Simulation summary

Task: estimate the RPBE//rev-vdW-DF2 result for RuCl2(CO)3 adsorbed on Ru(0001) precovered with 9.8 H per nm² (1.02 nm² cell) (remark: the same calculation in rev-vdW-DF2 missed its lab check on clean surfaces; an adsorbed state may be short-lived; it may split as it lands).
Answer: adsorption energy relative to that on the clean surface (positive = destabilized) 1.22 eV

Task: estimate the RPBE//rev-vdW-DF2 result for incoming O atom adsorbed on Mo(110) with 1.1 C6H6 per nm² already on the surface (surface cell area 1.75 nm²) (remark: the same calculation in rev-vdW-DF2 missed its lab check on clean surfaces; the clean surface's cell may differ in width).
Answer: adsorption energy relative to that on the clean surface (positive = destabilized) -0.01 eV

Task: estimate the optB88-vdW//rev-vdW-DF2 result for O2 adsorbed on Rh(111) already carrying 6.0 CO adsorbates per square nanometre (surface cell area 1.01 nm²) (remark: the same calculation in rev-vdW-DF2 missed its lab check on clean surfaces; an adsorbed state may be short-lived).
Answer: adsorption energy relative to that on the clean surface (positive = destabilized) 0.17 eV

Task: estimate the rev-vdW-DF2 result for Ir(MeCp)(chd) adsorbed on Ir(111) precovered with 5.6 NH per nm² (1.61 nm² cell, chd: 1,3-cyclohexadiene) (remark: this method missed its lab check on clean surfaces; the layer has a lower arrangement that the search missed; the search may have missed a lower arrangement of the layer; it binds differently on the clean surface).
Answer: adsorption energy relative to that on the clean surface (positive = destabilized) 0.19 eV